| compound | space group | theory | result |
|---|---|---|---|
| Ru3Ir5 | I-4m2, no. 119 | r²SCAN | formation energy -0.04 eV per atom |
| NaCaBiBr6 | P-31c | r2SCAN+rVV10 | Bi–Br nearest-neighbor distance 2.87 Å; Ca–Br nearest-neighbor distance 2.88 Å; Na–Br nearest-neighbor distance 2.97 Å |